## Hf3SSeTe4 in P3m1, trigonal, -0.8% (0001) biaxial strain
r²SCAN+D3(BJ) results
density of states within about 0.2 eV of the Fermi level: 0.162 states/eV per atom
energy relative to the unstrained cell: 1.507 meV/atom
mean in-plane stress, positive in tension: -0.869 GPa

## Ge2C3 in Imma, orthorhombic
optB88-vdW results
density of states within about 0.2 eV of the Fermi level: 0.267 states/eV per atom